crystal; space group; system; method; remark; result
CuNi4Hf; F-43m; -; MACE-MPA-0 (machine-learned potential); -; softest optical mode frequency at q = 0 (negative if unstable) 103.6 cm-1
HgSrO2; P6_3/mmc; cell parameters taken from CaHgO2; PBEsol; doubtful: two programs disagree under PBEsol; Δn (ne − no) 0.254